According to RPBE, Co diffusion along the Σ17 (410)[001] symmetric tilt grain boundary in fcc Cu (remark: the same calculation in r2SCAN missed its lab check) has a diffusion activation energy along [001], including any defect formation of 0.46 eV and a diffusion activation energy along [1-40], including any defect formation of 1.10 eV.
At the r2SCAN meta-GGA level, an O atom (bonded to 1 In and 3 Zn; 3.24 Å from the defect) at an O vacancy (charge 0; the missing O was bonded to 4 Zn; nearest metals Zn at 1.6 Å, Zn at 1.8 Å, Zn at 1.9 Å, Zn at 2.1 Å and Zn at 3.5 Å) in amorphous indium-zinc oxide (1:3 In:Zn) (remark: not checked against measurements; a learned potential made the glass; with the core hole its sign may differ) shows an O 1s binding energy shift without final-state effects, relative to the O average in the defect-free film of -0.14 eV and an initial-state chemical shift of the O 1s XPS binding energy from the same atom's defect-free value of -0.01 eV.
According to HISS, Zr on Sc's site in cubic Sc2O3 (Ia-3) (on the Sc site with 6 O neighbours at a mean 2.12 Å, net spin 1 μB at charge 0 and 0 μB at charge -1) (remark: one charge is never the lowest (negative U); such values missed their lab check) has a lattice relaxation energy in charge state 0, starting from the relaxed structure of charge state -1 of 1.13 eV, a S (q = 0, from the q = -1 geometry) of 24, an effective phonon energy at charge 0, 0/-1 configuration coordinate of 41 meV, a lattice relaxation energy in charge state -1, starting from the relaxed structure of charge state 0 of 1.01 eV, a S (q = -1, from the q = 0 geometry) of 21 and an effective phonon energy at charge -1, 0/-1 configuration coordinate of 41 meV.
According to rev-vdW-DF2, the reaction AlH2Cl* → AlH2* + Cl* on Al-terminated NiAl(100) (remark: this method puts whole depositions too far uphill) has a reaction energy with each species adsorbed separately of -0.19 eV.
According to r²SCAN ΔSCF on r²SCAN+rVV10 geometries, a C atom (in C3H9OSi; bonded to 3 H and Si; C-Si 1.88 Å) of reacted SiMe3(OH) (split into C3H9OSi (on Hf) and H (on O)) on clean m-HfO2(-111) (coverage 0.76 per nm²) (remark: its lab check passed, but had no case like this; other products may be lower) has a C 1s core-level binding energy (CLBE, from the surface's pre-adsorption vacuum level, aligned to one measured peak) of 289.02 eV.
According to HSE06 hybrid DFT, a Ga dangling bond (backed by three N) with added S near the interface of Si3N4 on the polar faces of GaN (0.6 Å into the GaN from interface 1, the Ga face, (0001), of GaN against Si3N4) (remark: one site in one model; the defect moves or rebonds away from this site; the site was built around H, so may be tight; a lower structure may be missing; the passivant also bonds to other atoms; not checked against measurements) has an energy gain on capture of a free S atom (positive if bound) without change of the charge state -1 of 3.42 eV and a BE w.r.t. free S atom (positive = bound, EF at GaN CB edge) of 3.42 eV.
According to RPBE//r²SCAN+rVV10, the reaction AlBr* + F* + SiBr4(g) → AlBr2* + SiFBr3(g) at a top Al atom (originally bonded to 3 F and 3 O) on fluorinated α-Al2O3 (0001) surface with an F coverage of 10.2 nm⁻² (in a rebuilt form of the surface, 1.37 nm² cell) (remark: not checked against measurements; the surface has many rebuilt forms, and lower ones may exist) has a reaction energy of ligand uptake of 0.08 eV.
At the r2SCAN meta-GGA level, the 4H polytype of SiC (P6₃mc) with sulfur substituted for 2.78% of its carbon atoms (1.3×10²¹ dopants per cm³) (periodic array of neutral dopants, site beside 4 Si (hexagonal), at the undoped r2SCAN lattice, site symmetry m, no spin-orbit coupling) (remark: not checked against measurements; another form is close in energy, and other methods may prefer it; the conduction band edge is ill-defined) shows a doping-induced shift of the lowest level of the split conduction band edge of -0.677 eV, an unfolded spectral weight of the lowest component of the split conduction band minimum of 35 %, a conduction band edge shift ΔEc on doping (second-lowest split level) of -0.066 eV, a Bloch spectral weight of the next-to-lowest level of the split CB edge of 44 %, a doping-induced shift of the third-lowest sublevel of the split conduction band edge of 0.457 eV and a spectral weight of the third-lowest level into which the conduction band edge splits of 16 %.
According to transition-state theory on HSE06-D3(BJ)//r²SCAN+rVV10, the reaction H(g) + CH3* → CH2* + H2(g) (abstraction by a radical) at a surface Si atom on otherwise H-saturated 3C-SiC(001)-2×1 slab (a neighbouring Si bears H, 1.52 nm² cell) (remark: r2SCAN+rVV10 missed its lab check on barriers; a lower path may exist) has a decadic logarithm of the rate per available site in 1/s, from the gas phase over the barrier, at 1 Torr and 1100 °C of 4.6, a decadic logarithm of the rate per available site in 1/s, from the gas phase over the barrier, at 1 Torr and 1350 °C of 4.8 and a decadic logarithm of the rate per available site in 1/s, from the gas phase over the barrier, at 1 Torr and 1600 °C of 4.9.
At the DD-r²SCAN level, Ti substituting for B in c-BN (in its lowest form at each charge) (remark: not checked against measurements) shows a V_rel (q = 0) of 12.1 Å3, a strain derivative of the formation energy in charge state 0 under tensile biaxial strain in the (001) plane of -488 meV/% and a strain derivative of the defect formation energy under uniaxial tension along [110], charge state 0 of -246 meV/%.
At the PBEsol ΔSCF on r²SCAN+rVV10 geometries level, a surface O atom (bonded to 2 Zr, and to Ge of the adsorbate; 0.1 Å above the adsorbate-free surface's top heavy atom) beside reacted GeCl4 (split into Cl3Ge (on O and Zr) and Cl (on Zr)) on bare monoclinic ZrO2(-111) (coverage 0.75 per nm²) (remark: its lab check passed, but had no case like this; other products may be lower) shows an O 1s core-level binding energy (CLBE, from the surface's pre-adsorption vacuum level, aligned to one measured peak) of 536.59 eV and an oxygen 1s core-electron binding energy shift (ΔCEBE) from the same level in the substrate of 1.25 eV.
At the HSE06 hybrid DFT level, Os substituting for Al in wurtzite AlN (charge +2, spin 1/2, about Cs symmetry, nucleus: Al with 4 N at 1.87 to 1.95 Å, 3.25 Å from the atom with the most spin, mean of 2 alike) (remark: the isotropic part lacks core polarization) shows an a_iso(²⁷Al) of 6.19 MHz and a ²⁷Al anisotropic hyperfine constant b (A∥ = a + 2b) of 1.97 MHz.
At the rev-vdW-DF2 level, the band of the symmetric N-C stretch of CH3 bonded to N (one mode per cell) at the reacting site before the step NMe2* → MeN=CH2* + H* (earlier: NMe2 is adsorbed alone) on uncovered (110) face of molybdenum (1.1 nm² cell) (remark: such values missed their lab check in r2SCAN+rVV10) shows a vibrational frequency in the harmonic approximation of 893 cm^-1.
At the rev-vdW-DF2 level, AlHI* → AlH* + I* on Al/Ir-terminated IrAl(110) (remark: this method missed its lab check; a bond is so stretched that an adsorbate may be little more than its pieces) shows an intrinsic activation energy of the surface step, from the adsorbed reactant of 0.69 eV.
According to LAK on r²SCAN geometries, an O atom (neighbours Ga at 1.81 Å (which has 4 O), Zn at 1.93 Å (3 O), Zn at 1.96 Å (4 O); 2.93 Å from the defect) at an O vacancy (charge +1; the missing O was bonded to 1 Ga and 3 Zn; nearest metals Ga at 1.7 Å, Zn at 2.0 Å, Zn at 2.6 Å, Zn at 2.8 Å and Ga at 3.2 Å) in amorphous gallium-zinc oxide (1:5 Ga:Zn) (remark: a learned potential made the glass; this form is never the stable one in HSE06) has a spin-up minus spin-down s-electron count in the atomic PAW sphere of 0.003 electrons and an atomic p spin population (PAW sphere) of 0.041 electrons.
At the binary-encounter-Bethe (BEB) theory on G0W0 levels//ωB97X-D3(BJ) level, gaseous TaCl4(StBu) (name: (tert-butanethiolato)tetrachlorotantalum) (remark: not checked against measurements) shows an electron-impact ionisation rate coefficient for Maxwellian electrons at kT = 2 eV of 7.1e-16 m³/s, an electron-impact ionisation rate coefficient for Maxwellian electrons at kT = 3 eV of 6.5e-15 m³/s, an electron-impact ionisation rate coefficient for Maxwellian electrons at kT = 5 eV of 4.5e-14 m³/s and an electron-impact ionisation rate coefficient for Maxwellian electrons at kT = 10 eV of 2.4e-13 m³/s.